Calculated properties

[r2SCAN+rVV10] antiparallel bilayer of H-WTe2 on HfS2 with its upper layer shifted 5/12 of the cell's long diagonal from AbC CbC stacking, sites lettered from the bottom, anions in capitals, strained to a common lattice, AbC AcA is at 1/3 (remark: not checked against measurements; rough, as the gap is nearly or fully closed): energy relative to AbC AcA stacking = 11.91 meV per unit cell, interlayer spacing between the facing atomic planes = 3.339 Å, electrostatic potential step (vacuum above minus below) = 275.3 mV